At the r²SCAN level, Li2Mg2In in I4/m shows a density of 3.00 g/cm³, an energy above competing phases of 36 meV/atom and a states at Fermi level of 0.27 per eV per atom. According to r2SCAN+rVV10, Na2Ge2Si2O7 in P-3 has a density of 3.56 g/cm³ and a cohesive energy of 5.44 eV/atom. According to r²SCAN, RbCd(CO3)F in P-6m2 has a density of 4.50 g/cm³, an energy above competing phases of 43 meV/atom and a cohesive energy of 4.58 eV/atom. At the r²SCAN level, SrPd2Ge2 in I4/mmm shows a density of 7.44 g/cm³, an energy above competing phases of -30 meV/atom, a cohesive energy of 4.28 eV/atom and a states at Fermi level of 0.53 per eV per atom. At the r²SCAN level, BaN in C2/m shows a density of 4.08 g/cm³, a cohesive energy of 4.01 eV/atom and a states at Fermi level of 0.71 per eV per atom. At the r2SCAN+rVV10 level, Cs3(PF6)2Br in R-3c shows a density of 3.54 g/cm³, an energy above competing phases of 23 meV/atom and a cohesive energy of 4.14 eV/atom. According to r²SCAN, ZrTaB4 in P6/mmm has a density of 9.05 g/cm³, a cohesive energy of 7.29 eV/atom and a states at Fermi level of 0.21 per eV per atom. According to r²SCAN, O3-type sodium chromium disulfide in R-3m has a density of 3.23 g/cm³, an energy above competing phases of -106 meV/atom and a cohesive energy of 3.89 eV/atom. In experiments on it, the density is 3.3 g/cm³ (caswellsilverite, calculated from cell, X-ray). At the r²SCAN level, Tl3NbO4 in I-43m shows a density of 7.93 g/cm³, an energy above competing phases of 106 meV/atom and a cohesive energy of 4.62 eV/atom. At the r²SCAN level, thallium calcium chloride in Pnma shows a density of 3.99 g/cm³, an energy above competing phases of -11 meV/atom and a cohesive energy of 3.75 eV/atom. When TlCaCl3 (phase not stated) is measured, the density is 3.77 g/cm³. According to r2SCAN+rVV10, Cs2TlBeI5 in I4/mcm has a density of 4.88 g/cm³ and a cohesive energy of 2.84 eV/atom. At the r²SCAN level, MgPd2Ga in Fm-3m shows a density of 8.56 g/cm³, an energy above competing phases of -8 meV/atom, a cohesive energy of 3.90 eV/atom and a states at Fermi level of 0.37 per eV per atom. According to PBEsol, LiCaAl2Si2 in P6_3/mmc has a density of 2.20 g/cm³ and a states at Fermi level of 0.26 per eV per atom. At the r2SCAN+rVV10 level, Li2BaBi2S2 in R-3m shows a density of 5.21 g/cm³, an energy above competing phases of 171 meV/atom and a cohesive energy of 3.56 eV/atom. At the r2SCAN+rVV10 level, K2InGaTe4 in I-42m shows a density of 4.90 g/cm³ and a cohesive energy of 3.05 eV/atom. According to r²SCAN, Li2PtH2 in Immm has a density of 7.12 g/cm³, an energy above competing phases of -29 meV/atom, a cohesive energy of 3.25 eV/atom and a states at Fermi level of 0.07 per eV per atom. At the r²SCAN level, Ga(H2PO2)3 in R-3 shows a density of 2.55 g/cm³, an energy above competing phases of 33 meV/atom and a cohesive energy of 4.01 eV/atom. At the r²SCAN level, cesium cyanate in P4mm shows a density of 3.24 g/cm³, an energy above competing phases of 26 meV/atom and a cohesive energy of 5.06 eV/atom. At the r²SCAN level, ZrTiO4 in I41/amd shows a density of 4.57 g/cm³, an energy above competing phases of 95 meV/atom and a cohesive energy of 7.06 eV/atom. Experimentally, ZrTiO4 (orthorhombic, Pbcn) has a density of 5.15 g/cm³ (theoretical density from unit cell). According to r2SCAN+rVV10, Ba2GeI6 in P-3 has a density of 5.26 g/cm³, an energy above competing phases of 44 meV/atom and a cohesive energy of 3.37 eV/atom. According to r²SCAN, K6Si2O7 in P2_1/c has a density of 2.63 g/cm³ and a cohesive energy of 4.66 eV/atom. According to r2SCAN+rVV10, Cs3SbSe3 in P2_13 has a density of 4.29 g/cm³, an energy above competing phases of -77 meV/atom and a cohesive energy of 3.05 eV/atom. According to r2SCAN+rVV10, PbCl2-type zirconium diantimonide has a density of 7.72 g/cm³, an energy above competing phases of -17 meV/atom, a cohesive energy of 4.52 eV/atom and a states at Fermi level of 0.18 per eV per atom. At the r²SCAN level, SrSnN2 in R-3m shows a density of 6.74 g/cm³, an energy above competing phases of 80 meV/atom and a cohesive energy of 4.07 eV/atom.